DFT results

TiS2, freestanding sheet / MS2 / theoretical band-gap energy: 0.39 eV
B2 YAu (Pm-3m, No. 221) / PET-OMat-S (machine-learned potential) / isotropic aggregate V_P: 3.394 km s⁻¹ / polycrystalline transverse sound velocity: 1.614 km s⁻¹ / θ_D^el: 189.0 K
cubic perovskite SnTiO3 / PBE+U / average volume per atom: 12.5 Å3/atom
CaMnSb2 (I4/mmm, No. 139), external pressure of 8 GPa / DFT (PBEsol) / maximum local spin moment: 3.159 μB
H4NF (P63mc), +1% biaxial strain in the (0001) plane, other dimensions held / r2SCAN meta-GGA / energy relative to the unstrained structure: 0.409 meV per atom / average in-plane normal stress (+ tensile, − compressive): 0.636 GPa
Pb2Ga (I4/mmm) / DFT (PBE) (remark: doubtful) / near-Fermi-level density of states (DOS, window half-width ≈ 0.2 eV): 0.424 states/eV per atom / average Fermi velocity: 12.57 10⁵ m/s
In3GaAl2Sb6 (P-4m2, No. 115), (001) in-plane biaxial strain of +1% / DFT (PBEsol) / unit-cell edge length a: 4.533 Å / lattice parameter c: 18.68 Å / ρ: 5.184 g cm⁻³ / average nearest-neighbor distance: 2.721 Å / shortest Sb–neighbor distance in the first coordination shell: 2.688 Å / maximum distance from Sb to its first-shell neighbors: 2.812 Å
ZrTiO4 (C2/m), +1.5% biaxial strain in the (010) plane, other dimensions held / DFT (PBEsol) / energy relative to the unstrained structure: 7.386 meV per atom / average in-plane normal stress (+ tensile, − compressive): 5.764 GPa
HfTi2SiO8 (Pmmm, No. 47), external pressure of 7.5 GPa / mBJ / electron effective mass m*: 1.15 m0
HgV2P4O14 (P-1, No. 2) / PBE+U / heat of formation: -2.53 eV atom⁻¹
tetrataenite (NiFe) / LAK / near-Fermi-level density of states (DOS, window half-width ≈ 0.2 eV): 0.606 states/eV per atom / average Fermi velocity: 5.060 10⁵ m/s / near-E_F spin polarization: -57.88 % / maximum local spin moment: 3.024 μB [lab value: Fe0.5Ni0.5 (alloy, Fm-3m): ordered moment = 2.6 μB (for Fe, neutron diffraction and magnetometry)]
AlB7N8 (Pmm2, No. 25) / DFT-LDA / heat of formation: -1.30 eV atom⁻¹
Mo2SSeTe2 (P3m1, No. 156) / r2SCAN meta-GGA / theoretical band-gap energy: 0.48 eV
CSiO4 (F-43m, No. 216) / SevenNet-0+D3(BJ) (machine-learned potential) / heat of formation: -1.74 eV atom⁻¹
CdSnS3 (R3m) / PBE+D3(BJ) / average volume per atom: 21.6 Å3/atom
GaTaO4 (P3121, No. 152) / HSE06@PBE / theoretical smallest direct gap: 6.534 eV
PbMgS2 (R-3m, No. 166) / PET-MAD-S 1.6 (machine-learned potential) / incompressibility: 64 GPa
Ba2GaNbO6 (Pmm2) / WC (remark: doubtful) / hole conductivity effective mass (directional harmonic mean): 1.361 m0
wurtzite InBi / r2SCAN meta-GGA (remark: doubtful) / near-Fermi-level density of states (DOS, window half-width ≈ 0.2 eV): 0.031 states/eV per atom
fluorite-type Al2Cu, external pressure of 10 GPa / DFT (PBEsol) / unit-cell edge length a: 5.571 Å / ρ: 4.514 g cm⁻³ / average nearest-neighbor distance: 2.412 Å / shortest Cu–neighbor distance in the first coordination shell: 2.412 Å / maximum distance from Cu to its first-shell neighbors: 2.412 Å / volume change: -7.740 % [lab value: Al2Cu (θ, I4/mcm) at ambient pressure: density = 4.36 g/cm³]
AgAl5Se8 (F-43m), -4.5% biaxial strain in the (001) plane / MACE-MPA-0+D3(BJ) (machine-learned potential) / average volume per atom: 21.0 Å3/atom
VSn3S4Se4 (P-3m1, No. 164) / DFT-LDA / near-Fermi-level density of states (DOS, window half-width ≈ 0.4 eV): 0.271 states/eV per atom / near-E_F spin polarization: 63.20 % / maximum local spin moment: 1.396 μB
ordered W0.5Mo0.5O3 (P6/mmm, No. 191) / PET-OMAD-S (machine-learned potential) (remark: without LO-TO splitting) / highest Γ-point phonon frequency: 986 cm-1
ZrPtSe4 (C2/m) / PBE+D3(BJ) (remark: doubtful) / near-Fermi-level density of states (DOS, window half-width ≈ 0.2 eV): 0.168 states/eV per atom
Al2Sn2O7 (C2/m, No. 12) / vdW-DF-C09 (remark: doubtful: it relaxed to a cell whose proportions differ from the given one's by over 8%) / average volume per atom: 12.8 Å3/atom
YSc2InN4 (Cm, No. 8) / DFT (PBE) / hole conductivity effective mass (directional harmonic mean): 0.420 m0
Sc3InGaN5 (R3m) / HSE03 / theoretical smallest direct gap: 2.742 eV
HfZrTi2Se8 (C222, No. 21), (010) in-plane biaxial strain of -2.25% / DFT (PBEsol) / energy relative to the unstrained structure: 17.72 meV per atom / average in-plane normal stress (+ tensile, − compressive): -5.521 GPa
AuBi3 (P4/mmm), at 2 GPa / DFT (PBEsol) / near-Fermi-level density of states (DOS, window half-width ≈ 0.2 eV): 0.459 states/eV per atom / average Fermi velocity: 11.04 10⁵ m/s
LiCuInGaO4 (P3m1, No. 156) / DFT (PBE) / heat of formation: -1.41 eV atom⁻¹
NaCl-type TlI, (001) in-plane biaxial strain of +1% / WC / energy relative to the unstrained structure: 1.505 meV per atom / average in-plane normal stress (+ tensile, − compressive): 0.575 GPa
hcp Li / PET-MAD-S 1.6 (machine-learned potential) / min. optical phonon freq. at Γ (imag. as negative): 126.7 cm-1